Crystal & Case & Functional & Remark & Result \\
\hline
the reaction SiHOCH(CH2N(CH3)2)(CH3)* → dmap* + SiH* on Ni/Si-terminated NiSi(111) & dmap: 1-dimethylamino-2-propoxide & harmonic transition-state theory on r²SCAN+rVV10//rev-vdW-DF2 & the same calculation in rev-vdW-DF2 missed its lab check on barriers; the surface itself rearranges; the saddle has no imaginary mode on a rigid slab; the barrier may be too low, as DFT didn't follow the whole path & log10 k$_{fwd}$ (s⁻¹) at 200 °C 12.5; log10 k$_{fwd}$ (s⁻¹) at 300 °C 12.5; log10 k$_{fwd}$ (s⁻¹) at 400 °C 12.5 \\
reaction Ru(C6H6)* → Ru* + C6H6* on Ru/Si-terminated CsCl-type RuSi(110) & - & harmonic transition-state theory on r²SCAN+rVV10//rev-vdW-DF2 & the same calculation in rev-vdW-DF2 missed its lab check on barriers; only an estimate, as no saddle converged & log10 k$_{fwd}$ (s⁻¹) at 200 °C -6.2; log10 k$_{fwd}$ (s⁻¹) at 300 °C -2.8; log10 k$_{fwd}$ (s⁻¹) at 400 °C -0.3; 300 °C reverse rate constant per site at unit coverages, log10(k/s⁻¹) 12.0 \\
the reaction CH3CCH2* → CH2CCH2* + H* on N-terminated ε-TaN(10-11) & - & harmonic transition-state theory on r²SCAN+rVV10//rev-vdW-DF2 & the same calculation in rev-vdW-DF2 missed its lab check on barriers & log10 k$_{fwd}$ (s⁻¹) at 200 °C 10.0; log10 k$_{fwd}$ (s⁻¹) at 300 °C 10.5; log10 k$_{fwd}$ (s⁻¹) at 400 °C 10.9; 300 °C reverse rate constant per site at unit coverages, log10(k/s⁻¹) 2.4 \\
the reaction CH3OH* → CH3* + OH* on Rh(211) & - & harmonic transition-state theory on RPBE//rev-vdW-DF2 & a lower path, on which other bonds change too, may exist & log10 k$_{fwd}$ (s⁻¹) at 200 °C -3.2; log10 k$_{fwd}$ (s⁻¹) at 300 °C -0.4; log10 k$_{fwd}$ (s⁻¹) at 400 °C 1.6; 300 °C reverse rate constant per site at unit coverages, log10(k/s⁻¹) -7.8; log10 of the reactive sticking coefficient at 300 °C -14.9 \\
reaction of adsorbed Mo(CH$_{2}$CHCHCH$_{2}$) with adsorbed O to give adsorbed Mo and adsorbed CH$_{2}$CHCH(CH$_{2}$)O on the (110) surface of molybdenum & - & harmonic transition-state theory on r²SCAN+rVV10//rev-vdW-DF2 & the same calculation in rev-vdW-DF2 missed its lab check on barriers; the path may rise further; a much lower path may exist; only an estimate, as no saddle converged & log10 of the forward rate constant in site⁻¹ s⁻¹ at 200 °C and unit coverages -19.9; log10 of the forward rate constant in site⁻¹ s⁻¹ at 300 °C and unit coverages -14.2; log10 of the forward rate constant in site⁻¹ s⁻¹ at 400 °C and unit coverages -10.1; 300 °C reverse rate constant per site at unit coverages, log10(k/s⁻¹) 4.0 \\
reaction NiF* → Ni* + F* on Ni-terminated δ-Ni2Si(100) (axes b < a < c) & - & harmonic transition-state theory on RPBE//rev-vdW-DF2 & the saddle is mainly another motion than the bond's breaking & log10 k$_{fwd}$ (s⁻¹) at 200 °C 11.6; log10 k$_{fwd}$ (s⁻¹) at 300 °C 11.8; log10 k$_{fwd}$ (s⁻¹) at 400 °C 12.0; 300 °C reverse rate constant per site at unit coverages, log10(k/s⁻¹) 6.5 \\
reaction Al(CH3)2(Cp)* → Al(CH3)2* + (Cp)* on Al/Co-terminated CoAl(110) & - & harmonic transition-state theory on r²SCAN+rVV10//rev-vdW-DF2 & the same calculation in rev-vdW-DF2 missed its lab check on barriers; a lower path, on which other bonds change too, may exist; the slab's lower magnetic state isn't used; further bonds break past the saddle & log10 k$_{fwd}$ (s⁻¹) at 200 °C 10.6; log10 k$_{fwd}$ (s⁻¹) at 300 °C 10.9; log10 k$_{fwd}$ (s⁻¹) at 400 °C 11.2; 300 °C reverse rate constant per site at unit coverages, log10(k/s⁻¹) 5.7; log10 of the reactive sticking coefficient at 300 °C 0.0 \\
dissociation of adsorbed Al(CH$_{3}$CH(CH$_{2}$)CH$_{3}$)(Cp) into adsorbed Al(Cp) and CH$_{3}$CH(CH$_{2}$)CH$_{3}$ fragments on the Al/Ir-terminated IrAl(110) surface & - & harmonic transition-state theory on rev-vdW-DF2 & this method missed its lab check on barriers; no saddle, as the path falls straight to the products & log10 k$_{fwd}$ (s⁻¹) at 200 °C 0.3; log10 k$_{fwd}$ (s⁻¹) at 300 °C 2.7; log10 k$_{fwd}$ (s⁻¹) at 400 °C 4.3; 300 °C reverse rate constant per site at unit coverages, log10(k/s⁻¹) 4.0 \\